First-principles data

We ran LDA+SOC on orthorhombic ordered GaP₀.₅As₀.₅ in Pmn2₁ ((001) biaxial strain, ε = -2%) and found that its mean electron effective mass is 0.07 m_e.
When hexagonal AgK₅S₃ in P6̄2m is calculated with PBE+D4, the mean electron effective mass is 0.32 m_e.
We ran PBE+D3(BJ) on alpha-Bi₂SeO₅ in Aem2 (ε_[001] = +1%, uniaxial) and found that its mean electron effective mass is 0.62 m_e.
We ran mBJ on trigonal Ti₃Sr₂BaO₉ in P3̄m1 and found that its mean electron effective mass is 0.78 m_e.
We ran PBE on rhombohedral GeSi₅C₅Sn in R3 and found that its mean electron effective mass is 0.36 m_e.
When trigonal AlB₃N₂P₂ in P3m1 is calculated with r2SCAN (remark: doubtful), the mean electron effective mass is 0.32 m_e.
We ran LDA on cubic RbCsTeI₆ in F4̄3m and found that its mean electron effective mass is 0.19 m_e.
When CaGeO3 in Pnma (on the lattice of CaHfO3) is calculated with LDA, the mean electron effective mass is 0.62 m_e.
We ran PBEsol on Ga3B3N5As in Cm (on the lattice of Al3B3N5As) and found that its mean electron effective mass is 0.69 m_e.
When monoclinic zinc metasilicate (ZnSiO₃) in C2/m is calculated with PBE, the mean electron effective mass is 0.37 m_e.
When tetragonal ordered SrHf₀.₅Ti₀.₅O₃ in P4/mbm is calculated with PBE (remark: doubtful), the mean electron effective mass is 0.66 m_e.
When tetragonal ordered Ba₀.₅Sr₀.₅HfO₃ in P4/mmm (under +1.2% shear between [110] and [001]) is calculated with SCAN (remark: doubtful: the result may have an error that comes from the set-up or the analysis), the mean electron effective mass is 0.50 m_e.
When hexagonal ThNa₂F₆ in P6̄2m is calculated with r2SCAN (remark: doubtful), the mean electron effective mass is 8.57 m_e.
We ran PBEsol on Sr2SnTiO6 in P4/mmm (at 12 GPa) (remark: doubtful) and found that its mean electron effective mass is 1.63 m_e.
When rhombohedral ordered InSe₀.₅S₀.₅ in R3m is calculated with PBE+D3(BJ), the mean electron effective mass is 0.10 m_e.
We ran r2SCAN+D3(BJ)-ATM on cubic ordered In₀.₇₅Al₀.₂₅P in P4̄3m ((001) biaxial strain, ε = +2.4%) and found that its mean electron effective mass is 0.13 m_e.
We ran mBJ on orthorhombic ordered Cd₀.₂Hg₀.₈S₀.₂Se₀.₈ in Imm2 and found that its mean electron effective mass is 0.05 m_e.
When cubic double perovskite strontium gallium tantalate is calculated with PBE, the mean electron effective mass is 1.14 m_e.
We ran LDA on Ag2YInTe4 in I-4 (remark: doubtful) and found that its mean electron effective mass is 0.19 m_e.
We ran PBEsol on rhombohedral In₂Sc₂YN₅ in R3m and found that its mean electron effective mass is 0.55 m_e.
When tetragonal MgLiRbF₄ in P4/mmm (4 GPa) is calculated with r2SCAN, the mean electron effective mass is 0.58 m_e.
We ran PBEsol on tetragonal barium indium niobate (Ba₂InNbO₆) in P4/mmm ((001) biaxial strain, ε = +2%) (remark: doubtful: the gap is so narrow that the bands may be inverted) and found that its mean electron effective mass is 0.46 m_e.
We ran PBEsol on alpha-SnBaP₂O₈ and found that its mean electron effective mass is 0.65 m_e.
We ran GFN1-xTB (tight binding) on hexagonal silicon carbide (SiC) in P6₃mc ((0001) biaxial strain, ε = -1%) and found that its mean electron effective mass is 0.56 m_e. When unstrained SiC (phase not stated) is measured, the electron mass is 0.6 m_e (mean value).
We ran PBEsol on Ga2AlN3 in Imm2 and found that its mean electron effective mass is 0.21 m_e.
When Ga4P2AsSb in I-4 (+1.6% biaxial strain in the (110) plane) is calculated with PBEsol, the mean electron effective mass is 0.05 m_e.
When trigonal ordered Sn₀.₅Ge₀.₅O₂ in P321 (1 GPa) is calculated with r2SCAN, the mean electron effective mass is 0.43 m_e.
We ran LDA on Pb2ZrHfO6 in P4mm and found that its mean electron effective mass is 0.32 m_e.
When orthorhombic GeSi₂O₆ in C222 (ε_[001] = +1%, uniaxial) is calculated with PBE, the mean electron effective mass is 0.54 m_e.
We ran LAK on hexagonal AlLuSc₂O₆ in P6̄m2 (3 GPa) and found that its mean electron effective mass is 0.62 m_e.
We ran PBE on cubic perovskite CsCdF3 in Pm-3m and found that its mean electron effective mass is 0.42 m_e.
We ran LDA on rhombohedral ordered NaTa₀.₅Nb₀.₅O₃ in R3 ((0001) biaxial strain, ε = +2%) (remark: doubtful) and found that its mean electron effective mass is 2.87 m_e.